Computed values

Q: What does PET-OMat-S (machine-learned potential) give for a 2D sheet of MoZrHf2Se4Te4?
A: The mixing energy relative to isostructural HfZrSe2Te2 and HfMoSe2Te2 sheets is 7.172 meV atom⁻¹.